{"compound": "reaction Al(CH3CH(CH2)CH3)(acac)* → Al(acac)* + CH3CH(CH2)CH3* on Al-terminated θ-CuAl2(001)", "system": "acac: acetylacetonate", "method": "harmonic transition-state theory on rev-vdW-DF2", "remark": "this method missed its lab check on barriers; the surface itself rearranges", "log10 of the backward rate constant in site⁻¹ s⁻¹ at 300 °C and unit coverages": 8.2}
{"compound": "*MoO₂I₂ → *MoO₂I + *I on Mo(110) predosed with oxygen to 10.7 atoms nm⁻²", "system": "supercell area of 1.12 nm²", "method": "harmonic transition-state theory on r2SCAN+rVV10//rev-vdW-DF2", "remark": "the same calculation in rev-vdW-DF2 missed its lab check on clean surfaces' barriers; the layer rearranges into a higher form than its reference, and a lower one may exist; the layer has a lower arrangement that the search missed; the barrier may be far too high, as the path may not begin at the reactant's lowest pose; no saddle was found on the path", "log10 of the backward rate constant in site⁻¹ s⁻¹ at 300 °C and unit coverages": 3.5}
{"compound": "the reaction I2* → 2 I* on Ru/Si-terminated CsCl-type RuSi(110)", "method": "harmonic transition-state theory on r2SCAN+rVV10//rev-vdW-DF2", "remark": "the same calculation in rev-vdW-DF2 missed its lab check on barriers; no saddle, as the path falls straight to the products; a reactant or product has no intact minimum", "log10 of the backward rate constant in site⁻¹ s⁻¹ at 300 °C and unit coverages": 0.9}
{"compound": "the reaction SiH2N(C(CH3)(NCH3))(CH3)* → SiHN(C(CH3)(NCH3))(CH3)* + H* on Ru(0001)", "method": "harmonic transition-state theory on optB88-vdW//rev-vdW-DF2", "remark": "the same calculation in rev-vdW-DF2 missed its lab check on barriers", "log10 of the backward rate constant in site⁻¹ s⁻¹ at 300 °C and unit coverages": 11.6}
{"compound": "reaction RhCp(CO)2* + O* → RhCp(CO)* + CO2* on Rh(211)", "method": "harmonic transition-state theory on optB88-vdW//rev-vdW-DF2", "remark": "the same calculation in rev-vdW-DF2 missed its lab check on barriers; the saddle is only one stage's, and another may be higher; the barrier may be far too high, as the path may not begin at the reactant's lowest pose; DFT didn't follow the whole path", "log10 of the backward rate constant in site⁻¹ s⁻¹ at 300 °C and unit coverages": 3.7}
{"compound": "the reaction cod* → cyclo[CH2CH2CHCHCH2CHCHCH]* + H* on Cu(111)", "system": "cod: 1,5-cyclooctadiene", "method": "harmonic transition-state theory on RPBE//rev-vdW-DF2", "log10 of the backward rate constant in site⁻¹ s⁻¹ at 300 °C and unit coverages": 8.4, "log10 of the reactive sticking coefficient at 300 °C": -18.1}
{"compound": "surface step AlH(CH₃)₂Cl* + Ti(CH₃)Cl₂* → Al(CH₃)₂Cl* + TiH(CH₃)Cl₂* on the aluminum-terminated (110) face of Al₃Ti", "method": "harmonic transition-state theory on rev-vdW-DF2", "remark": "this method missed its lab check on barriers; an adsorbate has partly split; the program warned about an electronic state; only an estimate, as no saddle converged", "log10 of the backward rate constant in site⁻¹ s⁻¹ at 300 °C and unit coverages": 1.4}
{"compound": "the reaction Al(CH3)3* + RuCl4* → Al(CH3)3Cl* + RuCl3* on Al-terminated RuAl(100)", "method": "harmonic transition-state theory on optB88-vdW//rev-vdW-DF2", "remark": "the same calculation in rev-vdW-DF2 missed its lab check on barriers; an adsorbate has partly split; a bond is so stretched that an adsorbate may be little more than its pieces; close to its periodic image, so may depend on the cell's size; further bonds break past the saddle", "log10 of the backward rate constant in site⁻¹ s⁻¹ at 300 °C and unit coverages": 4.6}
{"compound": "reaction Ti(CH3CH(CH3)O)* → Ti(CH3C(CH3)O)* + H* on Al-terminated γ-TiAl(110)", "method": "harmonic transition-state theory on RPBE//rev-vdW-DF2", "remark": "may include the slab's own magnetism; the barrier may be too low, as DFT didn't follow the whole path", "log10 of the backward rate constant in site⁻¹ s⁻¹ at 300 °C and unit coverages": 8.6}
{"compound": "reaction SiH3SiH2* → SiH3* + SiH2* on Si/Ti-terminated C54-TiSi2(131) (axes a < b < c)", "method": "harmonic transition-state theory on optB88-vdW//rev-vdW-DF2", "remark": "the same calculation in rev-vdW-DF2 missed its lab check on barriers", "log10 of the backward rate constant in site⁻¹ s⁻¹ at 300 °C and unit coverages": 5.7}
{"compound": "SiCl₂I₂_ad → SiCl₂I_ad + I_ad on IrSi (011) (Si-terminated, axes b < a < c)", "method": "harmonic transition-state theory on RPBE//rev-vdW-DF2", "remark": "DFT didn't follow the whole path", "log10 of the backward rate constant in site⁻¹ s⁻¹ at 300 °C and unit coverages": -2.8, "log10 of the reactive sticking coefficient at 300 °C": -9.0}
{"compound": "surface step MoO₂Br₂* + SiI₃* → MoO₂Br* + SiBrI₃* on the silicon-terminated (112) face of tetragonal MoSi₂", "method": "harmonic transition-state theory on RPBE//rev-vdW-DF2", "remark": "the surface itself rearranges; further bonds break past the saddle", "log10 of the backward rate constant in site⁻¹ s⁻¹ at 300 °C and unit coverages": 8.5}